Simulation summary

We ran r²SCAN+U on NiGaCrO4 [P4122] and found that its stiffness matrix element C11 is 343 GPa, its stiffness matrix element C12 is 136 GPa, its stiffness matrix element C13 is 165 GPa, its stiffness matrix element C33 is 310 GPa, its stiffness matrix element C44 is 101 GPa and its stiffness matrix element C66 is 75.4 GPa.

We ran r²SCAN on Cr2CoNi6 [Fmmm] and found that its stiffness matrix element C44 is 135 GPa, its stiffness matrix element C55 is 145 GPa and its stiffness matrix element C66 is 145 GPa.

When Co1 In1 Rh1 Sc1 [F-43m, cubic] is calculated with r²SCAN, the stiffness matrix element C11 is 194 GPa, the stiffness matrix element C12 is 100 GPa and the stiffness matrix element C44 is 82.7 GPa.

We ran r²SCAN+U on Fe1 Li1 O8 Se2 [C2/m, monoclinic] and found that its stiffness matrix element C44 is 30.2 GPa, its stiffness matrix element C55 is 39.2 GPa, its stiffness matrix element C66 is 40.1 GPa, its stiffness matrix element C15 is 14.3 GPa, its stiffness matrix element C25 is 13.3 GPa and its stiffness matrix element C35 is 18.8 GPa.

We ran r²SCAN on Ir1 Ru1 [P-6m2, hexagonal] and found that its stiffness matrix element C11 is 646 GPa, its stiffness matrix element C12 is 209 GPa, its stiffness matrix element C13 is 211 GPa, its stiffness matrix element C33 is 698 GPa and its stiffness matrix element C44 is 124 GPa.

We ran r²SCAN on As2 Si2 Ta1 Ti1 [P4mm, tetragonal] and found that its stiffness matrix element C11 is 283 GPa, its stiffness matrix element C12 is 95.8 GPa, its stiffness matrix element C13 is 74.5 GPa, its stiffness matrix element C33 is 314 GPa, its stiffness matrix element C44 is 83.4 GPa and its stiffness matrix element C66 is 148 GPa.

We ran r²SCAN on NbFe6Ge6 [P6/mmm] and found that its stiffness matrix element C11 is 286 GPa, its stiffness matrix element C12 is 88.0 GPa, its stiffness matrix element C13 is 70.3 GPa, its stiffness matrix element C33 is 306 GPa and its stiffness matrix element C44 is 74.8 GPa.

We ran r²SCAN on Cu1 Ga4 Ru3 [Pmmm, orthorhombic] and found that its stiffness matrix element C11 is 308 GPa, its stiffness matrix element C12 is 161 GPa, its stiffness matrix element C13 is 116 GPa, its stiffness matrix element C22 is 328 GPa, its stiffness matrix element C23 is 143 GPa and its stiffness matrix element C33 is 259 GPa.